Ba2SrGa (P4/mmm, tetragonal)
functional: r²SCAN
a-axis length: 4.200 angstrom
unit-cell parameter c: 10.65 angstrom

Co5PdNi6 (Cmmm)
functional: r²SCAN
a-axis length: 3.494 angstrom
unit-cell edge length b: 10.46 angstrom
unit-cell parameter c: 7.238 angstrom

zirconium disilicide (C2/c, monoclinic), Au dopant on a Si site (Au(Si)) (next to 4 Si and 4 Zr), site fraction 1/20
functional: r²SCAN
a-axis length: 3.704 angstrom
unit-cell edge length b: 14.89 angstrom
unit-cell parameter c: 3.672 angstrom
⟨d⟩ from the doped site to its 8 NNs: 2.758 angstrom
atomic volume change ΔΩ/Ω_0: 0.749 %

BaSr2Ti3O9 (P-3m1, trigonal), Hf dopant on a Ti site (Hf(Ti)) (site 1 of 2), site fraction 1/6
functional: r²SCAN
a-axis length: 5.620 angstrom
unit-cell parameter c: 6.879 angstrom
⟨d⟩ from the doped site to its 6 NNs: 2.050 angstrom
atomic volume change ΔΩ/Ω_0: 2.353 %

Ba2TiSnO6 (Pmm2, orthorhombic)
functional: HSE
a-axis length: 4.051 angstrom
unit-cell edge length b: 8.054 angstrom
unit-cell parameter c: 4.122 angstrom

MnFeGe (Pmmn)
functional: r²SCAN
a-axis length: 3.143 angstrom
unit-cell edge length b: 3.878 angstrom
unit-cell parameter c: 6.581 angstrom
crystallographic density D_x: 7.593 g/cc
avg. NN distance r_NN: 2.454 angstrom
shortest nearest-neighbor distance: 2.439 angstrom

FrAsTeO6 (P312, trigonal), F dopant on an O site (F(O)), site fraction 1/18
functional: HSE
a-axis length: 5.084 angstrom
unit-cell parameter c: 7.030 angstrom
atomic volume change ΔΩ/Ω_0: 2.712 %

monoclinic lutetia (C2/m, monoclinic)
functional: r²SCAN
a-axis length: 13.76 angstrom
unit-cell edge length b: 3.387 angstrom
unit-cell parameter c: 8.413 angstrom

Ti3TaC2 (R-3m, rhombohedral)
functional: r²SCAN
a-axis length: 6.191 angstrom
unit-cell parameter c: 14.50 angstrom

Gd2Ni12As7 (P-6, hexagonal), Sc dopant on a Gd site (Sc(Gd)) (18-fold site), site fraction 1/4
functional: GGA-PBEsol
a-axis length: 9.224 angstrom
unit-cell parameter c: 3.777 angstrom
⟨d⟩ from the doped site to its 18 NNs: 3.045 angstrom
atomic volume change ΔΩ/Ω_0: -0.907 %

VSn3S8 (R-3m), Te substituting for S (next to 3 Sn), 1 in 16
functional: GGA-PBEsol
a-axis length: 7.397 angstrom
unit-cell parameter c: 17.20 angstrom
⟨d⟩ from the doped site to its 3 NNs: 2.964 angstrom
atomic volume change ΔΩ/Ω_0: 2.343 %

CsSiP2O7F (P2_1, monoclinic), Sb dopant on a P site (Sb(P)) (site 2 of 2), site fraction 1/8
functional: HSE
a-axis length: 4.613 angstrom
unit-cell edge length b: 8.094 angstrom
unit-cell parameter c: 9.949 angstrom
⟨d⟩ from the doped site to its 4 NNs: 1.865 angstrom
atomic volume change ΔΩ/Ω_0: 2.870 %

Sc6Si2C (Fm-3m), W substituting for Sc, 1 in 24
functional: r²SCAN
a-axis length: 8.719 angstrom
average nearest-neighbor distance at the doped site: 2.212 angstrom
atomic volume change ΔΩ/Ω_0: -1.443 %

vacancy-ordered double perovskite cesium hexabromotellurate
functional: r²SCAN
a-axis length: 11.07 angstrom
experiment: a = 10.919 Å (cubic)

Cr2Pd2C (R-3m, rhombohedral)
functional: r²SCAN
a-axis length: 2.796 angstrom
unit-cell parameter c: 25.98 angstrom
crystallographic density D_x: 9.309 g/cc
avg. NN distance r_NN: 2.223 angstrom
shortest nearest-neighbor distance: 1.938 angstrom

Ti5NbC3N3 (P3m1), O substituting for N (site 3 of 3), 1 in 12
functional: r²SCAN
a-axis length: 3.044 angstrom
unit-cell parameter c: 15.00 angstrom
⟨d⟩ from the doped site to its 6 NNs: 2.219 angstrom
atomic volume change ΔΩ/Ω_0: 0.173 %

Ga6P2AsSb3 (P3m1, trigonal)
functional: r²SCAN
a-axis length: 4.128 angstrom
unit-cell parameter c: 20.26 angstrom

Sc2ZrCo3 (P4/mmm)
functional: r²SCAN
a-axis length: 3.168 angstrom
unit-cell parameter c: 9.502 angstrom
crystallographic density D_x: 6.234 g/cc
avg. NN distance r_NN: 2.722 angstrom
shortest nearest-neighbor distance: 2.718 angstrom

CuSbTe (Pnma, orthorhombic)
functional: GGA-PBEsol
a-axis length: 12.81 angstrom
unit-cell edge length b: 4.315 angstrom
unit-cell parameter c: 6.009 angstrom
crystallographic density D_x: 6.254 g/cc
avg. NN distance r_NN: 2.532 angstrom
shortest nearest-neighbor distance: 2.532 angstrom

Ti2Al5 (I4/mmm, tetragonal)
functional: r²SCAN
a-axis length: 2.831 angstrom
unit-cell parameter c: 28.20 angstrom

LiCa4B3N6 (Im-3m, cubic), Si dopant on a B site (Si(B)), site fraction 1/6
functional: r²SCAN
a-axis length: 7.175 angstrom
⟨d⟩ from the doped site to its 2 NNs: 1.612 angstrom
atomic volume change ΔΩ/Ω_0: 3.380 %

Pt2B (P6_3/mmc, hexagonal), Ir dopant on a Pt site (Ir(Pt)), site fraction 1/16
functional: r²SCAN
a-axis length: 2.912 angstrom
unit-cell parameter c: 10.38 angstrom
⟨d⟩ from the doped site to its 3 NNs: 2.140 angstrom
atomic volume change ΔΩ/Ω_0: -0.658 %

CdSn3Zn2O6 (Pm, monoclinic), S dopant on an O site (S(O)) (site 3 of 6), site fraction 1/12
functional: r2SCAN+D3(BJ)
remark: doubtful: a label or description may not fit the structure that was computed
a-axis length: 6.330 angstrom
unit-cell edge length b: 3.431 angstrom
unit-cell parameter c: 9.790 angstrom
⟨d⟩ from the doped site to its 4 NNs: 2.432 angstrom

cesium nickel trifluoride (R3m, rhombohedral), Co dopant on a Ni site (Co(Ni)) (site 1 of 2), site fraction 1/6
functional: r²SCAN
a-axis length: 6.138 angstrom
unit-cell parameter c: 22.26 angstrom
⟨d⟩ from the doped site to its 6 NNs: 2.040 angstrom
atomic volume change ΔΩ/Ω_0: 0.279 %

defect antifluorite Li6CoO4
functional: HSE
a-axis length: 6.496 angstrom
unit-cell parameter c: 4.615 angstrom
experiment: a = 6.536, c = 4.654 Å

Ge3Te4 (C2/m, monoclinic)
functional: r²SCAN
a-axis length: 15.61 angstrom
unit-cell edge length b: 3.997 angstrom
unit-cell parameter c: 7.105 angstrom
crystallographic density D_x: 6.124 g/cc
avg. NN distance r_NN: 2.855 angstrom
interaxial angle β in the conventional cell: 117.0 °

Ir4Ni (R-3m, rhombohedral)
functional: r²SCAN
a-axis length: 2.698 angstrom
unit-cell parameter c: 32.30 angstrom
crystallographic density D_x: 20.24 g/cc
avg. NN distance r_NN: 2.620 angstrom
shortest nearest-neighbor distance: 2.567 angstrom

BaInP (Pnma, orthorhombic)
functional: r²SCAN
a-axis length: 7.710 angstrom
unit-cell edge length b: 5.030 angstrom
unit-cell parameter c: 9.420 angstrom

Pt3Cu4 (R3, rhombohedral)
functional: r²SCAN
a-axis length: 7.018 angstrom
unit-cell parameter c: 6.562 angstrom

In7AlAs8 (I-4m2), Cd substituting for In (site 2 of 2), 1 in 14
functional: r²SCAN
a-axis length: 8.534 angstrom
unit-cell parameter c: 12.16 angstrom
⟨d⟩ from the doped site to its 4 NNs: 2.615 angstrom
atomic volume change ΔΩ/Ω_0: -0.113 %

La2Ir4GaSi3 (C222)
functional: GGA-PBEsol
a-axis length: 5.901 angstrom
unit-cell edge length b: 5.902 angstrom
unit-cell parameter c: 10.05 angstrom

ZrNbRu2 (P4/mmm, tetragonal), Ti dopant on a Zr site (Ti(Zr)), site fraction 1/8
functional: r²SCAN
a-axis length: 3.183 angstrom
unit-cell parameter c: 6.442 angstrom
⟨d⟩ from the doped site to its 8 NNs: 2.743 angstrom
atomic volume change ΔΩ/Ω_0: -1.055 %